Q: What does r2SCAN+rVV10 give for Ge1 In2 Pt1 S5 [P4/mmm]?
A: The energy of formation is -0.37 eV/atom.

Q: What does DFT-r2SCAN give for orthorhombic YFeO3 [Pnma]?
A: The density is 5.71 g/cm³, the energy above competing phases is 0 meV/atom and the cohesive energy is 6.27 eV/atom.
Measurements on YFeO3 (Pnma) find a density of 5.667 g/cm³ (perovskite, from unit-cell volume).

Q: What does DFT-r2SCAN give for Li1 N2 Sc1 Zn1 [P3m1]?
A: The bulk modulus is 164 GPa.

Q: What does DFT-r2SCAN give for Li3 P2 Sc1 [P3̄m1]?
A: The theoretical least direct gap is 1.14 eV.

Q: What does DD-RSH-CAM give for lithium monophosphide (LiP) [P2₁/c]?
A: The theoretical excess of the least direct gap over the band gap by DD-RSH-CAM is 0.32 eV.

Task: estimate the r2SCAN+DMFT at 600 K with a fixed double counting result for Ca1 Ge2 Ru2 [I4/mmm].
Answer: magnetic ions' share of the states at the poorer edge of the gap by DMFT, taken as 0 if there is no gap or a wide band sets it 0.00 %

Q: What does DFT-r2SCAN give for In2NbO3 [Cmcm]?
A: The volume is 17.9 Å³/atom.

Q: What does DFT-r2SCAN give for Mn1 Pd1 Zn1 [P4/mmm]?
A: The largest atomic moment is 3.92 μB, the magnetisation is 0.00 T, the size of the spin polarisation at Fermi level is 0.00 % and the lead of parallel spins over the best other order is -136 meV per magnetic atom.

Task: estimate the r2SCAN+rVV10 result for Bi [I41/a].
Answer: energy of formation 0.09 eV/atom

Task: estimate the DFT-r2SCAN result for BaCa2O3 [I4/mmm].
Answer: energy of formation -2.91 eV/atom

Task: estimate the r2SCAN+rVV10 result for Pb2TiO4 [P42/mbc].
Answer: net moment 0.00 μB/atom

Q: What does r2SCAN+U+rVV10 give for sulfur dioxide (SO₂) [Aea2]?
A: The energy of formation is -1.10 eV/atom.

Q: What does DFT-r2SCAN give for the (20-1) surface of Bi3RhZrIr3O14 [C2]?
A: The surface energy is 1.24 J/m2.

Task: estimate the DFT-r2SCAN result for Ba1 In2 Se6 Zr1 [C2].
Answer: net moment 0.00 μB/atom

Task: estimate the DFT-r2SCAN result for Mg2ZrAu [R-3].
Answer: density 6.80 g/cm³, energy above competing phases 89 meV/atom, cohesive energy 3.46 eV/atom and states at Fermi level 0.43 per eV per atom

Task: estimate the DFT-r2SCAN result for Cs2Se [Pnma].
Answer: theoretical band gap 2.44 eV